- initially bare CoSi2(111), ending in a Si-Co-Si trilayer, after adsorbing 24.6 O per nm², reaction 1/2 O2(g) → O(surface), 1.10 nm² cell: RPBE//r²SCAN+rVV10 (remark: not checked against measurements; a rebuilt layer, which a real surface needn't reach; the slab may be too thin) mean energy change of the reaction on going from zero to this coverage -3.51 eV, mean reaction energy between 16.4 nm⁻² and this coverage -3.38 eV
- O/H:Ge(100)-(2×1) (one H on every dimer atom, 6.3 O nm⁻²), reaction 1/2 O2(g) → O(surface), 1.28 nm² cell: RPBE//r²SCAN+rVV10 (remark: r2SCAN+rVV10 missed its lab check on metals; a rebuilt layer, which a real surface needn't reach) mean energy change of the reaction on going from zero to this coverage -2.33 eV, mean reaction energy between 3.1 nm⁻² and this coverage -2.30 eV
- OH-covered m-ZrO2(001) with 7.5 nm⁻² bridge-bonded OH, after one-for-one Cl-for-OH exchange of 5.6 OH nm⁻², reaction OH(surface) + HCl(g) → Cl(surface) + H2O(g), 1.07 nm² cell: r²SCAN+rVV10 (remark: not checked against measurements) mean energy change of the reaction on going from zero to this coverage 0.03 eV, mean reaction energy between 3.7 nm⁻² and this coverage 0.11 eV
- initially bare TiN(100), after adsorbing 5.6 S per nm², reaction S(g) → S(surface), 0.71 nm² cell: RPBE//r²SCAN+rVV10 (remark: not checked against measurements; a rebuilt layer, which a real surface needn't reach) mean energy change of the reaction on going from zero to this coverage -3.30 eV
- Cl-covered buckled-dimer Si0.5Ge0.5(100)-p(2×2) (3.3 Cl per nm², starting from the bare surface), reaction 1/2 Cl2(g) → Cl(surface), 1.23 nm² cell: RPBE//r²SCAN+rVV10 (remark: r2SCAN+rVV10 missed its lab check on metals; one random arrangement of the alloy) mean energy change of the reaction on going from zero to this coverage -2.16 eV, mean reaction energy between 1.6 nm⁻² and this coverage -2.22 eV
- reconstructed α-cristobalite SiO2(101) bearing NH2, after substitution of 3.7 NH2/nm² by F, reaction NH2(surface) + 1/2 F2(g) → F(surface) + 1/2 N2(g) + H2(g), 1.63 nm² cell: rev-vdW-DF2//r²SCAN+rVV10 (remark: not checked against measurements; the surface is metastable, as it has a lower form) mean energy change of the reaction on going from zero to this coverage -2.62 eV
- Cl/Ir(100) with 13.6 Cl atoms nm⁻² adsorbed on the originally clean surface, reaction HCl(g) → Cl(surface) + 1/2 H2(g), 1.18 nm² cell: rev-vdW-DF2//r²SCAN+rVV10 (remark: r2SCAN+rVV10 missed its lab check; a rebuilt layer, which a real surface needn't reach) mean energy change of the reaction on going from zero to this coverage -0.52 eV
- W(110) precovered with 0.5 ML O in threefold hollow sites (2×1), with 7.1 F/nm² then adsorbed, reaction 1/2 F2(g) → F(surface), 1.13 nm² cell: r²SCAN+rVV10 (remark: this method missed its lab check; a rebuilt layer, which a real surface needn't reach) mean energy change of the reaction on going from zero to this coverage -3.94 eV, mean reaction energy between 3.5 nm⁻² and this coverage -3.80 eV
- H/4H-SiC(11-20) at 18.6 H per nm², starting from the bare surface, reaction 1/2 H2(g) → H(surface), 1.07 nm² cell: HSE06//r²SCAN+rVV10 (remark: r2SCAN+rVV10 missed its lab check on metals; a rebuilt layer, which a real surface needn't reach) mean energy change of the reaction on going from zero to this coverage -1.02 eV, mean reaction energy between 14.9 nm⁻² and this coverage 0.13 eV
- initially unpassivated ZrN(100) with oxygen adsorbed to an areal density of 28.6 atoms/nm², reaction H2O(g) → O(surface) + H2(g), 0.84 nm² cell: rev-vdW-DF2//r²SCAN+rVV10 (remark: not checked against measurements; a rebuilt layer, which a real surface needn't reach; the slab may be too thin) mean energy change of the reaction on going from zero to this coverage -0.75 eV
- O/Pd(111) with 1.3 O atoms nm⁻² adsorbed on the originally clean surface, reaction O(g) → O(surface), 0.79 nm² cell: r²SCAN+rVV10 (remark: this method missed its lab check; its electronic state is in doubt; r2SCAN+rVV10's magnetism here may be an artefact) mean energy change of the reaction on going from zero to this coverage -4.18 eV
- rearranged form of hydroxylated tetragonal SrTiO3(001), SrO-ended, with OH that bridge two Sr and lattice OH, after replacing 5.0 OH per nm² by Cl, reaction OH(surface) + HCl(g) → Cl(surface) + H2O(g), 1.21 nm² cell: r²SCAN+rVV10 (remark: not checked against measurements; a rebuilt layer, which a real surface needn't reach) mean energy change of the reaction on going from zero to this coverage -0.78 eV, mean reaction energy between 3.3 nm⁻² and this coverage -0.41 eV
- Cl/Ru(10-10) with 8.7 Cl atoms nm⁻² adsorbed on the originally clean surface, reaction Cl(g) → Cl(surface), 0.92 nm² cell: RPBE//r²SCAN+rVV10 (remark: r2SCAN+rVV10 missed its lab check; r2SCAN+rVV10's magnetism here may be an artefact) mean energy change of the reaction on going from zero to this coverage -3.07 eV
- S/Al(100) with 3.1 S atoms nm⁻² adsorbed on the originally clean surface, reaction S(g) → S(surface), 1.27 nm² cell: rev-vdW-DF2//r²SCAN+rVV10 (remark: r2SCAN+rVV10 missed its lab check; a rebuilt layer, which a real surface needn't reach) mean energy change of the reaction on going from zero to this coverage -5.09 eV
- initially bare Rh(111), after adsorbing 12.1 Cl per nm², reaction HCl(g) → Cl(surface) + 1/2 H2(g), 0.75 nm² cell: RPBE//r²SCAN+rVV10 (remark: r2SCAN+rVV10 missed its lab check; a rebuilt layer, which a real surface needn't reach; r2SCAN+rVV10's magnetism here may be an artefact) mean energy change of the reaction on going from zero to this coverage -0.04 eV
- reconstructed C54 TiSi2(001) slab with 11.5 O per nm² adsorbed, reaction H2O(g) → O(surface) + H2(g), 1.57 nm² cell: rev-vdW-DF2//r²SCAN+rVV10 (remark: not checked against measurements; a rebuilt layer, which a real surface needn't reach; r2SCAN+rVV10's magnetism here may be an artefact) mean energy change of the reaction on going from zero to this coverage -1.62 eV
- initially unpassivated GaAs(110) with fluorine adsorbed to an areal density of 13.3 atoms/nm², reaction 1/2 F2(g) → F(surface), 1.35 nm² cell: HSE06//r²SCAN+rVV10 (remark: r2SCAN+rVV10 missed its lab check on metals; a rebuilt layer, which a real surface needn't reach) mean energy change of the reaction on going from zero to this coverage -3.34 eV, mean reaction energy between 11.8 nm⁻² and this coverage -3.35 eV
- cubic TaN(100) + 15.6 O/nm² (adsorbed on the bare surface), reaction O(g) → O(surface), 0.77 nm² cell: RPBE//r²SCAN+rVV10 (remark: not checked against measurements; a rebuilt layer, which a real surface needn't reach; r2SCAN+rVV10's magnetism here may be an artefact; the slab may be too thin; the starting surface has a lower form) mean energy change of the reaction on going from zero to this coverage -6.55 eV
- initially bare α-MoO3(010), after adsorbing 1.5 HCl per nm², reaction HCl(g) → HCl(surface, split or whole), 1.29 nm² cell: HSE06//r²SCAN+rVV10 (remark: not checked against measurements; the slab may be too thin) mean energy change of the reaction on going from zero to this coverage -0.01 eV, mean reaction energy between 0.8 nm⁻² and this coverage -0.04 eV
- originally bare rutile-type SnO2(110) slab with 1.6 O nm⁻² removed and 2 Br added in place of each, reaction O(surface) + 2 HBr(g) → 2 Br(surface) + H2O(g), 1.29 nm² cell: r²SCAN+rVV10 (remark: not checked against measurements; sensitive to the slab's thickness) mean energy change of the reaction on going from zero to this coverage -2.56 eV, mean reaction energy between 0.8 nm⁻² and this coverage -2.58 eV
- initially bare rutile GeO2(110), after replacing 8.4 O per nm² by S, reaction O(surface) + 1/2 S2(g) → S(surface) + 1/2 O2(g), 1.07 nm² cell: r²SCAN+rVV10 (remark: not checked against measurements; a rebuilt layer, which a real surface needn't reach; sensitive to the slab's thickness) mean energy change of the reaction on going from zero to this coverage 1.83 eV
- GaN(10-10), with one NH2 on each top Ga and one H on each top N, after replacing 4.1 NH2 per nm² by Br, reaction NH2(surface) + 1/2 Br2(g) → Br(surface) + 1/2 N2(g) + H2(g), 0.99 nm² cell: r²SCAN+rVV10 (remark: not checked against measurements) mean energy change of the reaction on going from zero to this coverage -0.61 eV
- initially clean Si(111)-(2×2) adatom–rest-atom surface after adsorption of 15.6 F atoms per nm², reaction 1/2 F2(g) → F(surface), 1.53 nm² cell: HSE06//r²SCAN+rVV10 (remark: r2SCAN+rVV10 missed its lab check on metals; a rebuilt layer, which a real surface needn't reach) mean energy change of the reaction on going from zero to this coverage -4.35 eV, mean reaction energy between 11.7 nm⁻² and this coverage -3.61 eV
- (10-10) surface of AlN, capped with one NH2 per top-layer Al and one H per top-layer N, in which 2.2 NH2 per nm² have been replaced by Br, reaction NH2(surface) + HBr(g) → Br(surface) + NH3(g), 0.93 nm² cell: rev-vdW-DF2//r²SCAN+rVV10 (remark: not checked against measurements) mean energy change of the reaction on going from zero to this coverage -0.88 eV, mean reaction energy between 1.1 nm⁻² and this coverage -0.85 eV
- hydroxylated α-Al2O3(1-102), with 4.1 terminal OH and 4.1 bridging OH per nm², after adsorbing 4.9 HCl per nm², reaction HCl(g) → HCl(surface, split or whole), 1.22 nm² cell: RPBE//r²SCAN+rVV10 (remark: not checked against measurements; the starting surface has a lower form) mean energy change of the reaction on going from zero to this coverage -0.93 eV, mean reaction energy between 3.3 nm⁻² and this coverage -0.31 eV
- initially bare rutile TiO2(110), after replacing 2.6 O per nm² by S, reaction O(surface) + H2S(g) → S(surface) + H2O(g), 1.15 nm² cell: r²SCAN+rVV10 (remark: not checked against measurements; sensitive to the slab's thickness) mean energy change of the reaction on going from zero to this coverage 0.64 eV, mean reaction energy between 1.7 nm⁻² and this coverage 0.55 eV
- Cl-covered diamond(100) at 2.0 Cl atoms/nm², starting from the clean (2×1) symmetric-dimer surface, reaction Cl(g) → Cl(surface), 1.01 nm² cell: rev-vdW-DF2//r²SCAN+rVV10 (remark: r2SCAN+rVV10 missed its lab check on metals; r2SCAN+rVV10's magnetism here may be an artefact) mean energy change of the reaction on going from zero to this coverage -3.55 eV
- initially bare In0.5Ga0.5As(110), after adsorbing 11.0 Cl per nm², reaction 1/2 Cl2(g) → Cl(surface), 1.46 nm² cell: HSE06//r²SCAN+rVV10 (remark: r2SCAN+rVV10 missed its lab check on metals; a rebuilt layer, which a real surface needn't reach; the alloy is an ordered stand-in) mean energy change of the reaction on going from zero to this coverage -1.47 eV, mean reaction energy between 8.2 nm⁻² and this coverage -1.17 eV
- initially unpassivated InP(110) with iodine adsorbed to an areal density of 12.2 atoms/nm², reaction HI(g) → I(surface) + 1/2 H2(g), 1.47 nm² cell: HSE06//r²SCAN+rVV10 (remark: r2SCAN+rVV10 missed its lab check on metals; a lower structure may exist; a rebuilt layer, which a real surface needn't reach) mean energy change of the reaction on going from zero to this coverage -0.57 eV
- Br/Ag(111) with 6.9 Br atoms nm⁻² adsorbed on the originally clean surface, reaction Br(g) → Br(surface), 0.86 nm² cell: rev-vdW-DF2//r²SCAN+rVV10 (remark: r2SCAN+rVV10 missed its lab check; a rebuilt layer, which a real surface needn't reach) mean energy change of the reaction on going from zero to this coverage -2.62 eV
- rearranged form of bare β-Si3N4(0001), after adsorbing 5.3 Cl per nm², reaction Cl(g) → Cl(surface), 1.50 nm² cell: rev-vdW-DF2//r²SCAN+rVV10 (remark: not checked against measurements; a rebuilt layer, which a real surface needn't reach; its edge-sharing tetrahedra may be unusually reactive) mean energy change of the reaction on going from zero to this coverage -3.59 eV
- initially clean bixbyite In2O3(111) with 6.8 adsorbed H atoms per nm², reaction 1/2 H2(g) → H(surface), 1.78 nm² cell: r²SCAN+rVV10 (remark: not checked against measurements; a rebuilt layer, which a real surface needn't reach; electrons probably enter the slab's conduction band, so it's sensitive to the cell and method) mean energy change of the reaction on going from zero to this coverage -0.34 eV, mean reaction energy between 4.5 nm⁻² and this coverage -0.24 eV